Simulation summary

[SevenNet-0+D3(BJ) (machine-learned potential)] monoclinic GeO₆Si₂ (space group C2, monoclinic), +0.5% biaxial strain in the (100) plane: E(ε) − E(0) = 0.179 meV atom⁻¹, mean in-plane stress σ_∥ (positive = tensile) = 0.413 GPa
[rigid-ion Morse (force field)] tetragonal O₆Sr₂TiZr (space group I4/m, tetragonal), -3% biaxial strain in the (110) plane: E(ε) − E(0) = 25.76 meV atom⁻¹, mean in-plane stress σ_∥ (positive = tensile) = -11.13 GPa
[PET-OMAD-S (machine-learned potential)] TaWMo6 (space group Pm), -0.5% biaxial strain in the (001) plane: E(ε) − E(0) = 0.895 meV atom⁻¹, mean in-plane stress σ_∥ (positive = tensile) = -1.806 GPa
[DFT-r2SCAN] rutile O₂Ti, +1% biaxial strain in the (001) plane, other dimensions held: E(ε) − E(0) = 3.065 meV atom⁻¹, mean in-plane stress σ_∥ (positive = tensile) = 4.584 GPa
[DFT-PBE] BiSbSeTe₂, 2D slab, +1% biaxial strain in its plane: E(ε) − E(0) = 1.413 meV atom⁻¹, mean normal membrane stress (tension positive) = 0.689 N/m
[DFT-PBE] ZrTiPb2 (space group Pmma), +3% uniaxial strain along [100] (remark: doubtful): E(ε) − E(0) = 4.175 meV atom⁻¹, longitudinal stress in uniaxial tension (+) or compression (−) = 1.902 GPa
[DFT-PBE] As4Se3S3, sheet, -1% uniaxial strain along a shortest lattice vector: E(ε) − E(0) = 0.239 meV atom⁻¹, uniaxial membrane stress (negative in compression) = -0.049 N/m
[DFT-PBEsol] ε-In₂S₃, +1.5% biaxial strain in the (11-20) plane: E(ε) − E(0) = 2.908 meV atom⁻¹, mean in-plane stress σ_∥ (positive = tensile) = 1.576 GPa
[PET-OMat-S (machine-learned potential)] orthorhombic Mo₂Si₆W (space group C222, orthorhombic), +1% biaxial strain in the (010) plane: E(ε) − E(0) = 3.670 meV atom⁻¹, mean in-plane stress σ_∥ (positive = tensile) = 4.317 GPa
[r2SCAN+SOC] SSeW, 2D slab, -2% biaxial strain in its plane: E(ε) − E(0) = 13.82 meV atom⁻¹, mean normal membrane stress (tension positive) = -3.752 N/m
[MACE-MPA-0 (machine-learned potential)] tetragonal FeGe₂LaPt (space group I4̄m2, tetragonal), -1.5% biaxial strain in the (001) plane: E(ε) − E(0) = 3.094 meV atom⁻¹, mean in-plane stress σ_∥ (positive = tensile) = -1.802 GPa
[PET-OMat-S (machine-learned potential)] Cu2MnGaTe4 (space group I-4), +0.8% biaxial strain in the (001) plane: E(ε) − E(0) = 0.476 meV atom⁻¹, mean in-plane stress σ_∥ (positive = tensile) = 0.343 GPa